crystal; case; method; remark; VIE [eV]; first adiabatic ionization energy (cation relaxes to a rearranged structure) [eV]; VEA [eV]; electron affinity (adiabatic) [eV]; vertical detachment energy of the anion [eV]
gaseous TiHCl3; name: trichlorohydridotitanium; CCSD(T)//ωB97X-D3(BJ); not checked against measurements; 11.98; 9.28; 1.91; 2.40; 2.84